the scandium indium gallium nitride Sc3InGaN5 (Imm2) ((001) in-plane biaxial strain of -4.5%, no out-of-plane cell relaxation) was studied in r2SCAN meta-GGA, where its effective mass of electrons equals 0.34 m₀. the cadmium bismuth sulfide CdBi2S4 (R-3m) (uniaxial strain ε = +1.5% along [1-100]) was studied in HSE06+D3, where its effective mass of electrons equals 0.24 m₀. Within rev-vdW-DF2, Ge3 Se3 Sn1 Te1 (Pm) ([010], [100] shear strain component = +3.38%) is found to have an effective mass of electrons of 0.19 m₀. Within PBEsol+D3(BJ), C8O4Se2 (Pca21) is found to have an effective mass of electrons of 2.90 m₀. Within SCAN+rVV10, the silver aluminum titanium selenide AgAlTiSe4 (I-4) is found to have an effective mass of electrons of 1.00 m₀. As1 Cs1 Na2 Se4 (I-42m) was studied in SCAN+rVV10, where its effective mass of electrons equals 0.70 m₀. Within r2SCAN meta-GGA, the thallium copper bismuth chloride TlCu2BiCl6 (R-3) (remark: doubtful) is found to have an effective mass of electrons of 0.58 m₀. Within rev-vdW-DF2, Hf1 S5 Se1 Sn2 (Cm) is found to have an effective mass of electrons of 1.00 m₀.